Task: estimate the r2SCAN+rVV10 result for the orthorhombic PtHfSi₂(010) surface [#31] (17.1 Å thick layer) (remark: doubtful: it includes the strain energy of another functional's geometry).
Answer: surface energy σ 2.12 J/m²

Task: estimate the HSE06 hybrid DFT result for the (100) surface of MgGaAs [C2] (11.1 Å film) (remark: doubtful: it includes the strain energy of another functional's geometry).
Answer: surface energy σ 0.50 J/m²